Calculated properties

Compound  System  Method  Remark  ¹¹⁵In NMR quadrupolar coupling parameter C_Q [MHz]
amorphous InGaZnO$_4$ with a low mass density of 5.53 g cm⁻³  In atom (bonded to 5 O; 3.46 Å from the defect) at an O vacancy holding one H (charge -1; as H on metal; the missing O was bonded to 1 In and 2 Ga; nearest metals Ga at 1.6 Å, In at 2.1 Å, Ga at 2.5 Å, Zn at 3.4 Å and In at 3.5 Å)  LAK on r2SCAN geometries  such values missed their lab check, which had only other elements; a learned potential made the glass; metals trap two of the electrons, and in HSE06 such forms are almost never as stable as charge +1; includes a lasting rearrangement of the glass  273